Calculated properties

* delafossite AgScO₂ (#166): NEVPT2 E(⁴T_2) of Cr³⁺ 2.095 eV, position of the Cr³⁺ ⁴T_1(⁴F) absorption band 3.11 eV
* Ba2Cu2Cd2S5 (C2/m), (31-1) surface: r2SCAN+rVV10 E_surf 0.62 J m-2
* Al₄Si₂O₈(OH)F₃ (#7): r²SCAN formation energy per atom -3.20 eV atom⁻¹
* Ag3Al (Pmmn), (021) surface: r²SCAN E_surf 0.90 J m-2